Calculations on C₁₂H₃₃F₁₂N₆NaO₁₂Si₂ in P1̄, #2 with r²SCAN+rVV10 shifted to the HSE06 gap yield an onset of direct absorption at 1 per μm of 7.15 eV, a theoretical onset above band gap of 0.91 eV, an onset of direct absorption at 10 per μm of 7.79 eV, a direct absorption at 589 nm of 0.00 per μm and an efficiency of an ideal solar cell 0.5 μm thick by direct absorption of 0.0 %.

Calculations on C₁₂H₉Br₂NO₂S in P1̄, #2 with r²SCAN+rVV10 shifted to the HSE06 gap yield an onset of direct absorption at 1 per μm of 4.25 eV, a theoretical onset above band gap of 0.03 eV, an onset of direct absorption at 10 per μm of 4.67 eV, a direct absorption at 589 nm of 0.00 per μm and an efficiency of an ideal solar cell 0.5 μm thick by direct absorption of 0.0 %.

With r²SCAN shifted to the HSE06 gap, we obtain for Mg₅CdS₆ in C2/m, #12 an onset of direct absorption at 1 per μm of 4.18 eV, a theoretical onset above band gap of 1.12 eV, an onset of direct absorption at 10 per μm of 5.00 eV, a direct absorption at 589 nm of 0.00 per μm and an efficiency of an ideal solar cell 0.5 μm thick by direct absorption of 0.1 %.

With r²SCAN shifted to the HSE06 gap, we obtain for KMo₂SbO₈ in P1̄, #2 an onset of direct absorption at 1 per μm of 3.46 eV, a theoretical onset above band gap of 0.05 eV, an onset of direct absorption at 10 per μm of 3.77 eV, a direct absorption at 589 nm of 0.00 per μm and an efficiency of an ideal solar cell 0.5 μm thick by direct absorption of 1.3 %.

With r²SCAN shifted to the HSE06 gap, we obtain for monoclinic Rb₂MoO₄ an onset of direct absorption at 1 per μm of 6.10 eV, a theoretical onset above band gap of 0.14 eV, an onset of direct absorption at 10 per μm of 6.18 eV, a direct absorption at 589 nm of 0.00 per μm and an efficiency of an ideal solar cell 0.5 μm thick by direct absorption of 0.0 %.

With r²SCAN+rVV10 shifted to the HSE06 gap, we obtain for Rb₂MoO₂S₂ in C2/c, #15 an onset of direct absorption at 1 per μm of 3.15 eV, a theoretical onset above band gap of 0.24 eV, an onset of direct absorption at 10 per μm of 3.20 eV, a direct absorption at 589 nm of 0.00 per μm and an efficiency of an ideal solar cell 0.5 μm thick by direct absorption of 2.8 %.

With r²SCAN shifted to the HSE06 gap, we obtain for barite-type PbSO₄ an onset of direct absorption at 1 per μm of 6.03 eV, a theoretical onset above band gap of 0.43 eV, an onset of direct absorption at 10 per μm of 6.37 eV, a direct absorption at 589 nm of 0.00 per μm and an efficiency of an ideal solar cell 0.5 μm thick by direct absorption of 0.0 %.

With r²SCAN shifted to the HSE06 gap, we obtain for Ag₂HfF₆ in P4₂/mnm, #136 an onset of direct absorption at 1 per μm of 5.01 eV, a theoretical onset above band gap of 0.70 eV, an onset of direct absorption at 10 per μm of 7.28 eV, a direct absorption at 589 nm of 0.00 per μm and an efficiency of an ideal solar cell 0.5 μm thick by direct absorption of 0.0 %.

Calculations on Ba₂FeF₆ in Cmce, #64 with r²SCAN+U shifted to the HSE06 gap yield an onset of direct absorption at 1 per μm of 4.58 eV, a theoretical onset above band gap of 0.09 eV, an onset of direct absorption at 10 per μm of 7.99 eV, a direct absorption at 589 nm of 0.00 per μm and an efficiency of an ideal solar cell 0.5 μm thick by direct absorption of 0.0 %.

Calculations on MgCrP₂O₇ in C2, #5 with r²SCAN+U shifted to the HSE06 gap yield an onset of direct absorption at 1 per μm of 4.32 eV, a theoretical onset above band gap of 0.18 eV, an onset of direct absorption at 10 per μm of 8.25 eV, a direct absorption at 589 nm of 0.00 per μm and an efficiency of an ideal solar cell 0.5 μm thick by direct absorption of 0.0 %.

With r²SCAN+U shifted to the HSE06 gap, we obtain for CsFe₃(SeO₃)₂F₆ in P3̄m1, #164 an onset of direct absorption at 1 per μm of 3.84 eV, a theoretical onset above band gap of 0.11 eV, an onset of direct absorption at 10 per μm of 3.99 eV, a direct absorption at 589 nm of 0.00 per μm and an efficiency of an ideal solar cell 0.5 μm thick by direct absorption of 0.2 %.

With r²SCAN shifted to the HSE06 gap, we obtain for Ba₂ScPuO₆ in P1̄, #2 an onset of direct absorption at 1 per μm of 3.81 eV, a theoretical onset above band gap of 0.87 eV, an onset of direct absorption at 10 per μm of 4.79 eV, a direct absorption at 589 nm of 0.00 per μm and an efficiency of an ideal solar cell 0.5 μm thick by direct absorption of 0.8 %.

With r²SCAN+U+rVV10 shifted to the HSE06 gap, we obtain for MnH₁₀As₄O₁₆ in P1̄, #2 an onset of direct absorption at 1 per μm of 4.98 eV, a theoretical onset above band gap of 1.14 eV, an onset of direct absorption at 10 per μm of 6.84 eV, a direct absorption at 589 nm of 0.00 per μm and an efficiency of an ideal solar cell 0.5 μm thick by direct absorption of 0.0 %.

With r²SCAN+rVV10 shifted to the HSE06 gap, we obtain for K₂SiS₃ in P1̄, #2 an onset of direct absorption at 1 per μm of 4.45 eV, a theoretical onset above band gap of 0.52 eV, an onset of direct absorption at 10 per μm of 5.01 eV, a direct absorption at 589 nm of 0.00 per μm and an efficiency of an ideal solar cell 0.5 μm thick by direct absorption of 0.0 %.

Calculations on C7H6BrCl in Pna21 with r²SCAN+rVV10 shifted to the HSE06 gap yield an onset of direct absorption at 1 per μm of 4.56 eV, a theoretical onset above band gap of 0.05 eV, an onset of direct absorption at 10 per μm of 4.62 eV, a direct absorption at 589 nm of 0.00 per μm and an efficiency of an ideal solar cell 0.5 μm thick by direct absorption of 0.0 %.

Calculations on Li₃Sr₂C₆O₆N₆F in P6₃/m, #176 with r²SCAN shifted to the HSE06 gap yield an onset of direct absorption at 1 per μm of 5.60 eV, a theoretical onset above band gap of 0.14 eV, an onset of direct absorption at 10 per μm of 6.13 eV, a direct absorption at 589 nm of 0.00 per μm and an efficiency of an ideal solar cell 0.5 μm thick by direct absorption of 0.0 %.

With r²SCAN shifted to the HSE06 gap, we obtain for Na₂UW₂O₁₀ in P1̄, #2 an onset of direct absorption at 1 per μm of 4.32 eV, a theoretical onset above band gap of 0.21 eV, an onset of direct absorption at 10 per μm of 4.79 eV, a direct absorption at 589 nm of 0.00 per μm and an efficiency of an ideal solar cell 0.5 μm thick by direct absorption of 0.0 %.

Calculations on Fr2Na3Br5 in C2/m with r²SCAN+rVV10 shifted to the HSE06 gap yield an onset of direct absorption at 1 per μm of 5.09 eV, a theoretical onset above band gap of 0.13 eV, an onset of direct absorption at 10 per μm of 6.12 eV, a direct absorption at 589 nm of 0.00 per μm and an efficiency of an ideal solar cell 0.5 μm thick by direct absorption of 0.0 %.

Calculations on CeTh₄O₁₀ in R3̄m, #166 with r²SCAN shifted to the HSE06 gap yield an onset of direct absorption at 1 per μm of 3.67 eV, a theoretical onset above band gap of 0.13 eV, an onset of direct absorption at 10 per μm of 3.79 eV, a direct absorption at 589 nm of 0.00 per μm and an efficiency of an ideal solar cell 0.5 μm thick by direct absorption of 0.7 %.

With r²SCAN+rVV10 shifted to the HSE06 gap, we obtain for K₅AgO₂Se in P4/mmm, #123 an onset of direct absorption at 1 per μm of 3.33 eV, a theoretical onset above band gap of 0.49 eV, an onset of direct absorption at 10 per μm of 3.98 eV, a direct absorption at 589 nm of 0.00 per μm and an efficiency of an ideal solar cell 0.5 μm thick by direct absorption of 2.1 %.

Calculations on Rb3Ag(SeO4)2 in P-3m1 with r²SCAN shifted to the HSE06 gap yield an onset of direct absorption at 1 per μm of 4.82 eV, a theoretical onset above band gap of 0.57 eV, an onset of direct absorption at 10 per μm of 5.92 eV, a direct absorption at 589 nm of 0.00 per μm and an efficiency of an ideal solar cell 0.5 μm thick by direct absorption of 0.0 %.

Calculations on C₁₀H₁₀ClNO₃ in P2₁, #4 with r²SCAN+rVV10 shifted to the HSE06 gap yield an onset of direct absorption at 1 per μm of 4.58 eV, a theoretical onset above band gap of 0.03 eV, an onset of direct absorption at 10 per μm of 4.77 eV, a direct absorption at 589 nm of 0.00 per μm and an efficiency of an ideal solar cell 0.5 μm thick by direct absorption of 0.0 %.

Calculations on ScTiTaO₆ in P4₂nm, #102 with r²SCAN shifted to the HSE06 gap yield an onset of direct absorption at 1 per μm of 4.41 eV, a theoretical onset above band gap of 0.48 eV, an onset of direct absorption at 10 per μm of 4.52 eV, a direct absorption at 589 nm of 0.00 per μm and an efficiency of an ideal solar cell 0.5 μm thick by direct absorption of 0.0 %.

With r²SCAN+rVV10 shifted to the HSE06 gap, we obtain for C₁₆H₃₂N₆NiO₁₄ in P1̄, #2 an onset of direct absorption at 1 per μm of 4.45 eV, a theoretical onset above band gap of 0.23 eV, an onset of direct absorption at 10 per μm of 4.79 eV, a direct absorption at 589 nm of 0.00 per μm and an efficiency of an ideal solar cell 0.5 μm thick by direct absorption of 0.0 %.